Simulation summary

With r2SCAN+rVV10, we obtain for YSiTe3 in P2_1/c, no. 14 an E_form of -0.87 eV/atom. With r²SCAN, we obtain for Cs4P2O7 in Cm an E_form of -2.38 eV/atom. With optB86b-vdW, we obtain for PaAg2 in R-3m, no. 166 an E_form of 0.12 eV/atom. With r²SCAN, we obtain for NaBH4S4 in Cc an E_form of -0.47 eV/atom. With r2SCAN+rVV10, we obtain for TlBaI3 in Pnma, no. 62 an E_form of -1.53 eV/atom. Calculations on La4CuHg3 in P4/mmm with r²SCAN yield an E_form of -0.46 eV/atom. With r²SCAN, we obtain for NaOs2P2 in I4/mmm an E_form of -0.42 eV/atom. Calculations on RbZnInP2 in C2/m, no. 12 with r²SCAN yield an E_form of -0.48 eV/atom. With r2SCAN+rVV10, we obtain for KBS2 in C2/c, no. 15 an E_form of -0.96 eV/atom. With r²SCAN, we obtain for CoZnGe in F-43m, no. 216 an E_form of 0.08 eV/atom. Experiment gives HfCl3 (phase not stated) a formation enthalpy of -195 kcal/mol (298 K). Calculations on HfCl3 in Pmmn, no. 59 with r2SCAN+rVV10 yield an E_form of -2.02 eV/atom. With r2SCAN+U, we obtain for Cs3CrF5 in P4/mmm, no. 123 an E_form of -2.87 eV/atom. Calculations on Ra2CdWO6 in Fm-3m, no. 225 with r2SCANh yield an E_form of -2.57 eV/atom. Calculations on Rb4CoO2F3 in P2_1, no. 4 with r²SCAN yield an E_form of -2.22 eV/atom. With r²SCAN, we obtain for LuTiVB6 in P6/mmm, no. 191 an E_form of -0.89 eV/atom. Calculations on cubic PbMoO3 with r2SCAN+rVV10 yield an E_form of -1.76 eV/atom.